Calculated properties

WCoNiSi₃ (Pmm2) by PBEsol+DMFT => maximum dynamically screened moment of a d shell in the paramagnetic state 0.117 Bohr magnetons, largest instantaneous d-electron local moment 1.351 Bohr magnetons, quasiparticle mass renormalization 1.108
TiSn (P6₃/mmc) by PBEsol+DMFT => maximum dynamically screened moment of a d shell in the paramagnetic state 0.113 Bohr magnetons, largest instantaneous d-electron local moment 1.600 Bohr magnetons, quasiparticle mass renormalization 1.189